Calculated properties

clean Si(111) 2×2, adatom/rest-atom reconstructed, surface Si atom (bonded to 3 Si, and to S of the adsorbate; 0.2 Å above the adsorbate-free surface's top heavy atom) beside reacted EtSH (split into C2H5S (on Si) and H (on Si)), coverage 0.65 × 10¹⁴ cm⁻²
functional: r2SCAN ΔSCF on r2SCAN+rVV10 geometries
remark: its lab check passed, but had no case like this; the real surface's full reconstruction is left out; other products may be lower
Si 2p3/2 binding energy (referenced to the vacuum level of the adsorbate-free surface, calibrated to one measured line): 104.74 eV
ΔBE(Si 2p3/2) vs. the substrate peak: 0.66 eV
Si 2p3/2 initial-state shift vs. the substrate line: 0.67 eV
Si 2p3/2 final-state shift vs. the substrate line: -0.01 eV

bare (0001)-oriented β-Si3N4 surface, Si atom (in Cl2Si; bonded to 2 Cl, and to 3 N of the surface) of the adsorbed product of the step SiCl3* → SiCl2* + Cl* (earlier: Si2Cl6 dissociates at its bond to SiCl3; SiCl3 = trichlorosilyl), coverage 0.67 × 10¹⁴ cm⁻²
functional: r2SCAN ΔSCF on r2SCAN+rVV10 geometries
remark: its lab check passed, but had no case like this; the surface is metastable, as it has a lower form; the product may have lower forms
Si 2p3/2 binding energy (referenced to the vacuum level of the adsorbate-free surface, calibrated to one measured line): 109.05 eV
ΔBE(Si 2p3/2) vs. the substrate peak: 2.25 eV
Si 2p3/2 initial-state shift vs. the substrate line: 2.60 eV
Si 2p3/2 final-state shift vs. the substrate line: -0.35 eV

OH-terminated α-cristobalite SiO2(101) bearing 4.9 single Si–OH groups per square nanometer, Si atom (in a molecule with no bond to the surface; bonded to 3 H and N) of intact adsorbed SiH3(NMe2), coverage 0.61 × 10¹⁴ cm⁻²
functional: HSE06 ΔSCF on r2SCAN+rVV10 geometries
remark: its lab check passed, but had no case like this
Si 2p3/2 binding energy (referenced to the vacuum level of the adsorbate-free surface, calibrated to one measured line): 106.86 eV
ΔBE(Si 2p3/2) vs. the substrate peak: -1.83 eV

bare, unpassivated (-111) surface of the monoclinic polymorph of ZrO2, Si atom (bonded to 3 H and N; one of 2 alike) of intact adsorbed trisilylamine, coverage 0.75 × 10¹⁴ cm⁻²
functional: PBEsol ΔSCF on r2SCAN+rVV10 geometries
remark: its lab check passed, but had no case like this; at best metastable, as a reacted form is lower
Si 2p3/2 binding energy (referenced to the vacuum level of the adsorbate-free surface, calibrated to one measured line): 105.85 eV

0.25 ML O(hcp)/Ru(0001)-(2×2), Si atom (bonded to H and 2 N, and to O and Ru of the surface) of intact adsorbed SiH2(NMe2)2, coverage 0.99 × 10¹⁴ cm⁻²
functional: r2SCAN ΔSCF on r2SCAN+rVV10 geometries
remark: its lab check passed, but had no case like this; at best metastable, as a reacted form is lower; a bond of the surface opens
Si 2p3/2 binding energy (referenced to the Fermi level, calibrated to one measured line): 100.43 eV

bare GaAs(110), Si atom (in Cl5Si2; bonded to 2 Cl and Si, and to As of the surface) of reacted Si2Cl6 (split into Cl5Si2 (on As) and Cl (on Ga)), coverage 0.74 per nm²
functional: r2SCAN ΔSCF on r2SCAN+rVV10 geometries
remark: its lab check passed, but had no case like this; other products may be lower
Si 2p3/2 binding energy (referenced to the vacuum level of the adsorbate-free surface, calibrated to one measured line): 107.01 eV

Si0.5Ge0.5(100)-2×1 with 1 ML of H (one on every dimer atom), surface Si atom (bonded to 3 Ge, and to Zr of the adsorbate; 0.2 Å above the adsorbate-free surface's top heavy atom) beside the adsorbed product of the step Si-H* + ZrCp(NMe2)3 → Si-Zr(C5H5)(NMe2)2* + HNMe2, coverage 0.82 × 10¹⁴ cm⁻²
functional: r2SCAN ΔSCF on r2SCAN+rVV10 geometries
remark: its lab check passed, but had no case like this; one random arrangement of the alloy; the product may have lower forms
Si 2p3/2 binding energy (referenced to the vacuum level of the adsorbate-free surface, calibrated to one measured line): 103.58 eV
ΔBE(Si 2p3/2) vs. the substrate peak: -0.37 eV
Si 2p3/2 initial-state shift vs. the substrate line: -0.35 eV
Si 2p3/2 final-state shift vs. the substrate line: -0.02 eV

bare Cu(111) surface, Si atom (in H3OSi; bonded to 2 H and O, and to 3 Cu of the surface) of reacted SiH3(OH) (split into H3OSi (on Cu) and H (on Cu)), coverage 1.14 × 10¹⁴ cm⁻²
functional: PBEsol ΔSCF on r2SCAN+rVV10 geometries
remark: its lab check passed, but had no case like this; other products may be lower
Si 2p3/2 binding energy (referenced to the Fermi level, calibrated to one measured line): 100.15 eV

clean C54-TiSi2(001), surface Si atom (bonded to 2 Si and 3 Ti, and to C of the adsorbate; level with the adsorbate-free surface's top heavy atom) beside intact adsorbed COS, coverage 0.64 × 10¹⁴ cm⁻²
functional: PBEsol ΔSCF on r2SCAN+rVV10 geometries
remark: its lab check passed, but had no case like this; the thin slab distorts; the surface is metastable, as it has a lower form; partly dissociated, with a bond stretched by over 18%
Si 2p3/2 binding energy (referenced to the Fermi level, calibrated to one measured line): 99.54 eV
ΔBE(Si 2p3/2) vs. the substrate peak: 0.38 eV

hydroxylated α-Al2O3(0001) slab carrying 15.3 bridging OH groups per square nanometer of surface, Si atom (in SiH2; bonded to 2 H, and to 2 O of the surface) of the adsorbed product of the step O-H* + O-SiH3* → (O)2SiH2* + H2 (earlier: SiH3(NiPr2) binds at O-H and loses NiPr2 as HNiPr2), coverage 0.73 × 10¹⁴ cm⁻²
functional: PBEsol ΔSCF on r2SCAN+rVV10 geometries
remark: its lab check passed, but had no case like this; the product may have lower forms
Si 2p3/2 binding energy (referenced to the vacuum level of the adsorbate-free surface, calibrated to one measured line): 105.38 eV

Ge(100)-(2×1):H with H–Ge–Ge–H dimers, Si atom (in C4H12NSi; bonded to 2 H and N, and to Ge of the surface) of the adsorbed product of the step Ge-H* + SiH2(NEt2)2 → Ge-SiH2(NEt2)* + HNEt2, coverage 0.78 × 10¹⁴ cm⁻²
functional: r2SCAN ΔSCF on r2SCAN+rVV10 geometries
remark: its lab check passed, but had no case like this; the product may have lower forms
Si 2p3/2 binding energy (referenced to the vacuum level of the adsorbate-free surface, calibrated to one measured line): 104.94 eV

clean TiN(100) slab, Si atom (in C3H9Si; bonded to 3 C, and to N of the surface) of the adsorbed product of the step SiMe3(NHSiMe3) → SiMe3* + NHSiMe3*, coverage 0.86 × 10¹⁴ cm⁻²
functional: RPBE ΔSCF on r2SCAN+rVV10 geometries
remark: its lab check passed, but had no case like this; the program warned about the relaxation's electronic state; the product may have lower forms; the hole is probably overscreened in this small cell
Si 2p3/2 binding energy (referenced to the Fermi level, calibrated to one measured line): 101.59 eV

AlN(0001), with three F for every four top Al atoms, Si atom (in ClH2Si; bonded to 2 H and Cl, and to F of the surface) of reacted SiH2Cl2 (split into ClH2Si (on Al and F) and Cl (on Al)), coverage 1.00 per nm²
functional: PBEsol ΔSCF on r2SCAN+rVV10 geometries
remark: its lab check passed, but had no case like this; the slab has an unscreened polarization field; the slab's own field lowers the top's lines by roughly 0.55 eV against the substrate's; other products may be lower
Si 2p3/2 binding energy (referenced to the vacuum level of the adsorbate-free surface, calibrated to one measured line): 109.63 eV

bare anatase-phase TiO2 (101) substrate, Si atom (bonded to N and 3 C) of intact adsorbed SiMe3(NMe2), coverage 0.86 × 10¹⁴ cm⁻²
functional: PBEsol ΔSCF on r2SCAN+rVV10 geometries
remark: its lab check passed, but had no case like this
Si 2p3/2 binding energy (referenced to the vacuum level of the adsorbate-free surface, calibrated to one measured line): 106.08 eV

bare Ti(0001) surface, Si atom (in C5H14NSi; bonded to N and 3 C) of reacted SiMe3(NMe2) (split into C5H14NSi (on Ti) and H (on Ti)), coverage 0.84 × 10¹⁴ cm⁻²
functional: r2SCAN ΔSCF on r2SCAN+rVV10 geometries
remark: its lab check passed, but had no case like this; other products may be lower
Si 2p3/2 binding energy (referenced to the Fermi level, calibrated to one measured line): 101.37 eV

bare Mo(110) surface, Si atom (bonded to 2 F, and to 3 Mo of the surface) of intact adsorbed SiF2, coverage 0.89 × 10¹⁴ cm⁻²
functional: PBEsol ΔSCF on r2SCAN+rVV10 geometries
remark: its lab check passed, but had no case like this
Si 2p3/2 binding energy (referenced to the Fermi level, calibrated to one measured line): 100.52 eV

bare Ta(110), Si atom (in F3Si; bonded to 3 F, and to Ta of the surface) of reacted SiF4 (split into F3Si (on Ta) and F (on Ta)), coverage 0.81 per nm²
functional: PBEsol ΔSCF on r2SCAN+rVV10 geometries
remark: its lab check passed, but had no case like this; other products may be lower
Si 2p3/2 binding energy (referenced to the Fermi level, calibrated to one measured line): 101.69 eV

clean cubic TaN(100) in a distorted geometry, Si atom (bonded to 4 O, and to N of the surface) of intact adsorbed Si(OEt)4, coverage 0.65 × 10¹⁴ cm⁻²
functional: RPBE ΔSCF on r2SCAN+rVV10 geometries
remark: its lab check passed, but had no case like this; the thin slab distorts; the surface is metastable, as it has a lower form; the slab is probably too thin, so it may be 0.4 eV off; the hole is probably overscreened in this small cell
Si 2p3/2 binding energy (referenced to the Fermi level, calibrated to one measured line): 103.02 eV

bare wurtzite ZnO(10-10), Si atom (in C4H12NSi; bonded to 2 H and N, and to O of the surface) of the adsorbed product of the step SiH2(NEt2)2 → SiH2(NEt2)* + NEt2*, coverage 0.75 per nm²
functional: HSE06 ΔSCF on r2SCAN+rVV10 geometries
remark: its lab check passed, but had no case like this; the product may have lower forms
Si 2p3/2 binding energy (referenced to the vacuum level of the adsorbate-free surface, calibrated to one measured line): 107.00 eV

bare CoSi2(111) slab whose topmost trilayer is Si–Co–Si, surface Si atom (bonded to 2 Co, and to 2 O of the adsorbate; 1.1 Å above the adsorbate-free surface's top heavy atom) beside reacted RuO4 (split into O3Ru (on Co and Si) and O (on Co and Si)), coverage 0.91 × 10¹⁴ cm⁻²
functional: PBEsol ΔSCF on r2SCAN+rVV10 geometries
remark: its lab check passed, but had no case like this; other products may be lower
Si 2p3/2 binding energy (referenced to the Fermi level, calibrated to one measured line): 100.06 eV
ΔBE(Si 2p3/2) vs. the substrate peak: 0.48 eV